{"compound": "ZrMoGe", "space_group": "Pnma", "system": "(010) surface, 3.5 Å film", "method": "TM", "density of states within about 0.2 eV of the Fermi level [states/eV per atom]": 0.681}
{"compound": "Ga2B4As3Sb3", "space_group": "P3m1, No. 156", "system": "neutral point defect v_Ga (next to 3 As and 1 Sb), 36-atom supercell, referenced to the pure elements", "method": "HSE06", "remark": "doubtful: it includes the strain energy of another functional's geometry", "formation energy [eV]": 2.57}
{"compound": "Cu2In2SiS6", "space_group": "Cc, No. 9", "system": "neutral point defect v_In (site 1 of 2), 44-atom supercell, referenced to the pure elements", "method": "r2SCAN", "formation energy [eV]": 3.13}
{"compound": "Al2SSe2", "space_group": "Cm, No. 8", "method": "PBEsol", "remark": "doubtful: it relaxed to a cell whose proportions differ from the given one's by over 8%", "shear modulus (Hill average) [GPa]": 20.25, "Young's modulus (Hill average) [GPa]": 49.96, "Poisson's ratio (Hill average)": 0.234, "longitudinal speed of sound in a polycrystal [km/s]": 4.121, "transverse speed of sound in a polycrystal [km/s]": 2.429, "elastic Debye temperature [K]": 279.3}
{"compound": "La3IrNi2Zn3", "space_group": "P-62m, No. 189", "system": "(10-10)-oriented surface, 18.5 Å thick", "method": "PBEsol", "work function [eV]": 2.72}
{"compound": "Ti2Pd2InBi", "space_group": "I-42d, No. 122", "method": "SevenNet-0+D3(BJ) (machine-learned potential)", "elastic constant C44 [GPa]": 9.33, "Poisson's ratio (Hill average)": 0.452, "longitudinal speed of sound in a polycrystal [km/s]": 3.936, "transverse speed of sound in a polycrystal [km/s]": 1.162, "elastic Debye temperature [K]": 145.1}
{"compound": "MgAgZn2", "space_group": "I-4m2", "system": "neutral Ag-on-Mg antisite, 32-atom cell", "method": "HSE06", "density of states within about 0.4 eV of the Fermi level [states/eV per atom]": 0.199}
{"compound": "TaSe2", "space_group": "P-6m2, No. 187", "system": "point defect Pt_Ta (site 3 of 3), doped with 6.25% platinum", "method": "rVV10", "remark": "doubtful: the cells may differ in a second way, such as a distortion that only some of them made, so their differences needn't come from the stated change", "density of states within about 0.4 eV of the Fermi level [states/eV per atom]": 0.580}
{"compound": "At2Br", "space_group": "C2, No. 5", "system": "isolated sheet, 3-layer stack", "method": "LDA", "ionization potential [eV]": 6.16}
{"compound": "Pd7Ag2", "system": "film with its surfaces parallel to the (10-11) planes, approx. thickness: 11 Å, orientation: {311} (parent cubic basis), substitution: Cd for outermost Ag", "method": "r2SCAN", "work function [eV]": 4.64}
{"compound": "Sc4WRu5", "space_group": "P4/mmm, No. 123", "system": "(110)-oriented surface, 4.4 Å thick", "method": "HSE06", "remark": "doubtful", "density of states within about 0.2 eV of the Fermi level [states/eV per atom]": 0.434}
{"compound": "Ti3Ta2C4", "space_group": "C2/m, No. 12", "system": "(001)-oriented surface, 13.0 Å thick", "method": "HSE06", "work function [eV]": 3.77}
{"compound": "Ba2ZnSi2O7", "space_group": "C2/c, No. 15", "method": "HSE06", "formation energy [eV per atom]": -2.87}
{"compound": "FeAuZn", "space_group": "P4/nmm", "system": "Mo substituting for Fe, 1 in 8", "method": "AM05", "remark": "doubtful: it includes the strain energy of another functional's geometry", "substitution energy [eV]": 0.50}
{"compound": "NbVO5", "space_group": "P2_1/m, No. 11", "system": "(010)-oriented surface, 9.2 Å thick", "method": "HSE06", "mean distance to the nearest neighbour [Å]": 1.737, "distance between the film's outermost nuclei [Å]": 8.382, "shortest distance between two atoms [Å]": 1.554}
{"compound": "ScIn2Ga3N6", "space_group": "P3m1, No. 156", "system": "point defect C_N (next to 3 Ga and 1 Sc), sublattice concentration 1/24", "method": "r2SCAN", "lattice constant a [Å]": 3.371, "lattice constant c [Å]": 16.26, "mean distance from the doped site to its 4 nearest neighbours [Å]": 2.080, "change in volume per atom [%]": 0.452}